DFT results

crystal & case & functional & remark & solute energy on the AlN fracture surface minus that on a substitutional site in bulk MoSi$_2$ [eV] \\
\hline
Sb atom replacing Si at the coincident-lattice interface between tetragonal MoSi$_2$(110) and the N-terminated (000$\bar{1}$) face of wurtzite AlN & one solute atom per 0.71 nm², matched at 4:9 surface cells, rotated by 0.1°, AlN strained by -2.8% and -3.1% & r²SCAN & not checked against measurements; an idealized interface, with no sites tried inside the AlN; may depend strongly on the coverage; the conductor would break within itself first; the fracture surfaces are metastable; includes a transfer of charge that parted faces wouldn't have & -5.25 \\